Simulation summary

| compound | space group | functional | remark | result |
|---|---|---|---|---|
| orthorhombic Ca3VN3(010) on a trigonal Sm2O2S(0001) substrate | - | r2SCAN+rVV10 with HSE06 band edges | 4f levels left out | VBO (Ca3VN3 − Sm2O2S) 1.58 eV; CBO (Ca3VN3 − Sm2O2S) -0.450 eV |
| InSe(0001) (P6_3/mmc) on a cubic Rb2PbCl6(111) substrate | - | r2SCAN+rVV10 with HSE06 band edges | - | VBO (InSe − Rb2PbCl6) 1.97 eV; CBO (InSe − Rb2PbCl6) 0.815 eV |
| Fm-3m Pd(111) on C2/m MgMoO4(110) | - | r2SCAN+rVV10 | this method failed a lab check: work of separation | work of separation per unit area 0.733 J m⁻² |
| CaHfO3/YScO3 on KTaO3(001) | - | a dielectric-dependent hybrid with spin–orbit coupling | this method failed a lab check: barrier for electrons | CBO (YScO3 − CaHfO3) 0.386 eV |
| orthorhombic AgCd2GaS4(010) on a rhombohedral RbErS2(0001) substrate | - | r2SCAN+rVV10 with HSE06 band edges | 4f levels left out | VBO (AgCd2GaS4 − RbErS2) -1.90 eV; CBO (AgCd2GaS4 − RbErS2) -2.83 eV |
| Fm-3m ThO2(111) on Fm-3m BaF2(111) | - | r2SCAN+rVV10 with HSE06 band edges | - | VBO (ThO2 − BaF2) 2.56 eV; CBO (ThO2 − BaF2) -0.244 eV |
| rhombohedral Ge4As2Te7(0001) on a cubic Rb2Te(111) substrate | - | r2SCAN+rVV10 with HSE06 band edges | - | VBO (Ge4As2Te7 − Rb2Te) 0.248 eV |
| monoclinic BiVO4(010) covered by cubic BaF2(111) | - | r2SCAN+rVV10 | - | work of separation per unit area 0.706 J m⁻²; minimum interfacial distance 2.26 Å; interface dipole barrier -1.24 eV |
| rhombohedral SnSb2Te4(0001) covered by rhombohedral LaAlO3(01-12) | - | r2SCAN+rVV10 | - | work of separation per unit area 0.461 J m⁻²; minimum interfacial distance 2.04 Å |
| P21/m HfS3(001) on Fm-3m Li3Sb(110) | - | r2SCAN+rVV10 | - | work of separation per unit area 0.575 J m⁻²; minimum interfacial distance 2.42 Å; interface dipole barrier 0.438 eV |
| cubic Co3O4(100) on a rhombohedral LiCoO2(10-14) substrate | - | r2SCAN+rVV10 with HSE06 band edges | - | VBO (Co3O4 − LiCoO2) -0.0145 eV; CBO (Co3O4 − LiCoO2) -1.07 eV |
| cubic RuGe(100) covered by cubic BaSe(100) | - | r2SCAN+rVV10 | - | work of separation per unit area 1.43 J m⁻²; minimum interfacial distance 2.54 Å; interface dipole barrier -1.20 eV |
| orthorhombic FeP2(010) on a tetragonal CuInSe2(101) substrate | - | r2SCAN+rVV10 with HSE06 band edges | - | VBO (FeP2 − CuInSe2) -0.526 eV; CBO (FeP2 − CuInSe2) 0.346 eV |
| trigonal SrMg2Sb2(10-11) covered by hexagonal MoSe2(0001) | - | r2SCAN+rVV10 | - | work of separation per unit area 0.365 J m⁻²; minimum interfacial distance 2.82 Å; interface dipole barrier 0.369 eV |
| monoclinic ZrMo2O8(001) covered by cubic Ag(110) | - | r2SCAN+rVV10 | - | minimum interfacial distance 2.22 Å; interface dipole barrier -1.02 eV |
| tetragonal Sr2TiO4(001) covered by tetragonal NbIr(110) | - | r2SCAN+rVV10 | this method failed a lab check: work of separation | work of separation per unit area 2.71 J m⁻² |
| LaGa0.75Sc0.25O3/K0.5Ag0.5Nb0.75Sb0.25O3 on K0.5Ag0.5TaO3(001) | - | a dielectric-dependent hybrid with spin–orbit coupling | this method failed a lab check: barrier for electrons | CBO (K0.5Ag0.5Nb0.75Sb0.25O3 − LaGa0.75Sc0.25O3) -3.29 eV |
| cubic PrMg2(111) covered by tetragonal In(101) | - | r2SCAN+rVV10 | - | work of separation per unit area 2.20 J m⁻²; minimum interfacial distance 2.91 Å; work function difference (In minus PrMg2) 0.647 eV |
| tetragonal SnO2(100) covered by cubic Mg2Sn(110), lattice match 2 | - | r2SCAN+rVV10 | - | work of separation per unit area 1.90 J m⁻²; minimum interfacial distance 1.93 Å; interface dipole barrier -1.93 eV |
| cubic BaF2(110) on a tetragonal AgGaS2(101) substrate | - | r2SCAN+rVV10 with HSE06 band edges | - | VBO (BaF2 − AgGaS2) -3.83 eV; CBO (BaF2 − AgGaS2) 2.73 eV |
| tetragonal magnesium zinc sulfide (MgZnS2) | #115 | an estimate of the branch point (r2SCAN) | - | branch-point energy relative to the valence band maximum 2.06 eV |
| tetragonal IrO2(110) covered by tetragonal RuO2(110) | - | r2SCAN+rVV10 | - | work of separation per unit area 3.81 J m⁻²; minimum interfacial distance 1.93 Å; work function difference (RuO2 minus IrO2) -0.563 eV |
| ZnSe(001) covered by Cd | - | r2SCAN with HSE06 band edges | this method failed a lab check: a barrier's change between two contacts on one III–V crystal; this method failed a lab check: a barrier's change between two nitrides or other such compounds on Si or Ge | n-type barrier height 1.07 eV; p-type barrier height 1.22 eV |
| hexagonal Mg(0001) covered by cubic Y2C3(100) | - | r2SCAN+rVV10 | - | work of separation per unit area 1.23 J m⁻²; minimum interfacial distance 2.12 Å; work function difference (Y2C3 minus Mg) -0.866 eV |
| Ima2 Ba2In2O5(100) on Fm-3m KCl(100) | - | r2SCAN+rVV10 with HSE06 band edges | - | VBO (Ba2In2O5 − KCl) 3.94 eV; CBO (Ba2In2O5 − KCl) -0.477 eV |
| rhombohedral MgPdF6(0001) on a cubic Si(111) substrate | - | r2SCAN+rVV10 with HSE06 band edges | - | VBO (MgPdF6 − Si) -3.02 eV; CBO (MgPdF6 − Si) 0.104 eV |
| Pnma PtSi(101) on Pnma YScO3(100) | - | r2SCAN+rVV10 | - | minimum interfacial distance 1.68 Å; interface dipole barrier 1.44 eV |
| R-3c GaF3(01-12) on R-3c LaAlO3(0001) | - | r2SCAN+rVV10 | - | work of separation per unit area 2.08 J m⁻²; minimum interfacial distance 1.76 Å; interface dipole barrier 3.17 eV |
| cubic RbF(100) on an orthorhombic SrBi2Ta2O9(100) substrate | - | r2SCAN+rVV10 with HSE06 band edges | - | VBO (RbF − SrBi2Ta2O9) -1.56 eV; CBO (RbF − SrBi2Ta2O9) 2.44 eV |
| cubic BaO(100) on an orthorhombic GdScO3(100) substrate, lattice match 2 | - | r2SCAN+rVV10 with HSE06 band edges | 4f levels left out | VBO (BaO − GdScO3) 1.19 eV; CBO (BaO − GdScO3) -1.87 eV |
| cubic TmN(100) on a trigonal SiO2(01-11) substrate | - | r2SCAN+rVV10 with HSE06 band edges | 4f levels left out | VBO (TmN − SiO2) 3.80 eV; CBO (TmN − SiO2) -3.13 eV |
| junction between YScxIn1−xO3 (x = 0.25) and BaTiO3, strained to YSc0.25In0.75O3 (001) | - | a dielectric-dependent hybrid with spin–orbit coupling | this method failed a lab check: barrier for electrons | CBO (BaTiO3 − YSc0.25In0.75O3) -1.94 eV |